The reaction C3H7O* + H2O → iPrOH + OH* at a full inhibitor layer of isopropanol (bound by iPrOH → C3H7O* + ½ H2; 3.4 per nm²) on Cu(111) (clean surface) (1.48 nm² cell) was studied in r2SCAN+rVV10 (remark: this method missed its lab check on layers' densities and losses), where its activation barrier (from the adsorbed state) equals 0.16 eV, its transition-state energy (relative to the separated reactants) equals -0.23 eV, its reaction energy (from the separated reactants to the adsorbed products) equals -0.36 eV, its reaction energy (from the separated reactants to the separated products) equals 0.53 eV and its desorption energy of the gaseous product equals 0.89 eV. Within rev-vdW-DF2//r2SCAN+rVV10, the reaction N-H* + Hf(OtBu)4 → N-Hf(OtBu)3* + tBuOH (Hf(OtBu)4 = tetrakis(tert-butoxo)hafnium) on TiN(111):NH (one NH in each N site of the next layer to grow) (1.47 nm² cell) (remark: r2SCAN+rVV10 missed its lab check on barriers; the saddle covers only part of the step) is found to have an activation barrier (from the adsorbed state) of 0.92 eV and a transition-state energy (relative to the separated reactants) of 0.05 eV. Within RPBE//r2SCAN+rVV10, the reaction Ir(acac)3 → Ir(acac)2* + acac* (Ir(acac)3 = tris(acetylacetonato)iridium) on Ru(0001) (clean surface) (1.57 nm² cell) (remark: r2SCAN+rVV10 missed its lab check on barriers; crowded by its periodic images; the adsorbed molecule has a nearly broken bond) is found to have an activation barrier (from the adsorbed state) of 1.29 eV. The reaction Ru(EtCp)* + H2 → RuH(EtCp)* + H* (with that H on an atom that held the fragment) on amorphous Ta2O5 (4.7 OH per nm²) after chemisorption of (ethylcyclopentadienyl)(dimethylpentadienyl)ruthenium as O-Ru(EtCp)* at O-H* sites with release of Hdmpd (1.27 nm² cell) was studied in rev-vdW-DF2//r2SCAN+rVV10 (remark: not checked against measurements; a bond of the adsorbed molecule is much longer than in the gas; one patch of a glass that a learned potential made; the precursor's own reaction is doubtful; the slab has a lower form), where its activation barrier (from the adsorbed state) equals 1.18 eV. The reaction C6H15OSi* + H2O → C6H16OSi + OH* at a full inhibitor layer of butyl(dimethylamino)dimethylsilane (bound by SiMe2(nBu)(NMe2) + H* → SiC6H15* + C2H7N; 2.5 per nm²) on amorphous HfO2 with 6.7 OH per nm² (1.19 nm² cell) was studied in HSE06-D3(BJ)//r2SCAN+rVV10 (remark: r2SCAN+rVV10 missed its lab check on layers' densities and losses; crowded by its periodic images; one patch of a glass that a learned potential made), where its activation barrier (from the adsorbed state) equals 0.62 eV and its transition-state energy (relative to the separated reactants) equals -0.27 eV. Within optB88-vdW//r2SCAN+rVV10, the reaction O-H* + Cu(hfac)2 → O-Cu(hfac)* + Hhfac (Cu(hfac)2 = bis(hexafluoroacetylacetonato)copper) at a full inhibitor layer of (dimethylamino)trimethylsilane (bound by SiMe3(NMe2) + H* → SiC3H9* + C2H7N; 2.8 per nm²) on amorphous SiO2 with 4.1×10¹⁴ OH/cm² (1.45 nm² cell) (remark: not checked against measurements; crowded by its periodic images; one patch of a glass that a learned potential made; the slab has a lower form) is found to have an activation barrier (from the adsorbed state) of 2.19 eV. The reaction RuCp2 → Ru(C5H5)* + C5H5* (RuCp2 = bis(cyclopentadienyl)ruthenium) on amorphous MoO3 slab with a surface OH density of 4.1 per nm², modeling the native oxide on molybdenum (1.46 nm² cell) was studied in r2SCAN+rVV10 (remark: this method missed its lab check on barriers; a higher saddle may lie on the way; a lower path may exist; a structure isn't fully relaxed; an electron probably moves on adsorption; one patch of a glass that a learned potential made; the adsorbed molecule is an ion; the path was followed in a higher electronic state; the saddle covers only part of the step), where its activation barrier (from the adsorbed state) equals 2.84 eV. Within ωB97M-V//r2SCAN+rVV10, the reaction Mo(NtBu)2(NMe2)* + H2 → MoH(NtBu)2* + HNMe2 on hydroxylated monoclinic ZrO2(-111), with 4.5 bridging OH per nm², carrying the product of O-H* + Mo(NtBu)2(NMe2)2 → O-Mo(NtBu)2(NMe2)* + HNMe2 (1.33 nm² cell) (remark: not checked against measurements) is found to have an activation barrier (from the adsorbed state) of 1.95 eV, a transition-state energy (relative to the separated reactants) of 1.84 eV, a reaction energy (from the separated reactants to the adsorbed products) of -0.20 eV, a reaction energy (from the separated reactants to the separated products) of 0.80 eV and a desorption energy of the gaseous product of 0.99 eV. Within optB88-vdW//r2SCAN+rVV10, the reaction Ru(tmm)(CO)3 → C7H5O3Ru* + H* (by C-H scission; Ru(tmm)(CO)3 = tricarbonyl(trimethylenemethane)ruthenium) at a full inhibitor layer of acetylacetone (enol) (bound by Hacac → C5H7O2* + ½ H2; 2.7 per nm²) on bare W(110) (1.48 nm² cell) (remark: not checked against measurements; an unconfirmed saddle; the top may be a constrained point on the way into the layer) is found to have an activation barrier (from the adsorbed state) of 2.72 eV. Within r2SCAN+rVV10, the reaction Ge-H* + HfCl4 → Ge-Cl* + HfHCl3 on H-capped germanium (100)-(2×1) surface, one H on each atom of the dimers (1.28 nm² cell) (remark: this method missed its lab check on barriers) is found to have an activation barrier (from the adsorbed state) of 1.24 eV and a transition-state energy (relative to the separated reactants) of 0.68 eV. Within rev-vdW-DF2//r2SCAN+rVV10, the reaction C4H12NSi* → CH3* + C3H9NSi* at a full inhibitor layer of bis(dimethylamino)dimethylsilane (bound by SiMe2(NMe2)2 → SiC4H12N* + C2H6N*; 1.3 per nm²) on clean c-TaN(100), distorted (1.54 nm² cell) (remark: r2SCAN+rVV10 missed its lab check on layers' densities and losses; a structure isn't fully relaxed; its electronic state is in doubt; the ideal slab's distortion is peculiar to this cell) is found to have an activation barrier of 1.47 eV. The reaction C5H14NSi* → CH3* + C4H11NSi* at a full inhibitor layer of (dimethylamino)trimethylsilane (bound by SiMe3(NMe2) → SiC5H14N* + ½ H2; 2.0 per nm²) on Co(0001) (clean surface) (1.47 nm² cell) was studied in r2SCAN+rVV10 (remark: this method missed its lab check on layers' densities and losses), where its activation barrier equals 1.04 eV. The reaction Co(C5H5)(CO)* + H2 → CoH(C5H5)(CO)* + H* (with that H on an atom that held the fragment) on amorphous Si3N4 with 4.3 NH2 and 4.3 NH per nm², carrying the product of CoCp(CO)2 → Co(C5H5)(CO)* + CO (1.16 nm² cell) was studied in r2SCAN+rVV10 (remark: not checked against measurements; a spin crossing wasn't calculated; from a constrained structure, not a true saddle; its edge-sharing tetrahedra may be unusually reactive; its electronic state is in doubt; one patch of a glass that a learned potential made; the precursor's own reaction is doubtful; the slab has a lower form), where its activation barrier (from the adsorbed state) equals 0.38 eV and its transition-state energy (relative to the separated reactants) equals 0.27 eV. The reaction Si-H* + Hf(OiPr)4 → Si-OiPr* + HfH(OiPr)3 (Hf(OiPr)4 = tetraisopropoxohafnium) on Si(100)-(2×1), with one H on each dimer atom (2.36 nm² cell) was studied in r2SCAN+rVV10 (remark: this method missed its lab check on barriers), where its activation barrier (from the adsorbed state) equals 0.91 eV and its transition-state energy (relative to the separated reactants) equals 0.16 eV. Within optB88-vdW//r2SCAN+rVV10, the reaction Ru(C5H5)* + H2 → RuH(C5H5)* + H* (with that H on an atom that held the fragment) on a-TiO2 (4.1 OH nm⁻²) holding the O-Ru(C5H5)* left by the reaction of bis(cyclopentadienyl)ruthenium with O-H*, which releases cyclopentadiene (1.46 nm² cell) (remark: not checked against measurements; a lower path may exist; includes a rearrangement of the surface; one patch of a glass that a learned potential made) is found to have an activation barrier (from the adsorbed state) of 1.07 eV. The reaction O-H* + Mo(NtBu)2(NMe2)2 → O-Mo(NtBu)2(NMe2)* + HNMe2 (Mo(NtBu)2(NMe2)2 = bis(tert-butylimido)bis(dimethylamido)molybdenum) on wurtzite CoO(0001) with 5.7 bridging OH per nm² (a model of cobalt's native oxide) (1.40 nm² cell) was studied in r2SCAN+rVV10 (remark: this method missed its lab check on barriers), where its activation barrier (from the adsorbed state) equals 0.34 eV and its transition-state energy (relative to the separated reactants) equals -1.59 eV. Within optB88-vdW//r2SCAN+rVV10, the reaction O-H* + Mo(cht)(CO)3 → O-Mo(CO)3(cht·H)* (Mo(cht)(CO)3 = tricarbonyl(cycloheptatriene)molybdenum) on OH-terminated a-WO3 (4.1 OH/nm²) as a model for tungsten native oxide (1.46 nm² cell) (remark: r2SCAN+rVV10 missed its lab check on barriers; a lower path may exist; one patch of a glass that a learned potential made) is found to have an activation barrier (from the adsorbed state) of 0.98 eV and a transition-state energy (relative to the separated reactants) of -0.07 eV. The reaction RuCp2 → C10H9Ru* + H* (by C-H scission; RuCp2 = bis(cyclopentadienyl)ruthenium) on bare W-terminated WC(0001) (0.88 nm² cell) was studied in RPBE//r2SCAN+rVV10 (remark: r2SCAN+rVV10 missed its lab check on barriers; a lower, reacted state exists; the adsorbed molecule has a nearly broken bond; the saddle may be that of another motion), where its activation barrier (from the adsorbed state) equals 0.46 eV. Within optB88-vdW//r2SCAN+rVV10, the reaction Ge-H* + Ru(tmm)(CO)3 → Ge-Ru(CO)3(tmm·H)* (Ru(tmm)(CO)3 = tricarbonyl(trimethylenemethane)ruthenium) on Si0.5Ge0.5(100) with OH on the Si end and H on the Ge end of each dimer, placed on alternate sides of the row (1.22 nm² cell) (remark: r2SCAN+rVV10 missed its lab check on barriers; one random arrangement of the alloy) is found to have an activation barrier (from the adsorbed state) of 1.61 eV and a transition-state energy (relative to the separated reactants) of 0.87 eV.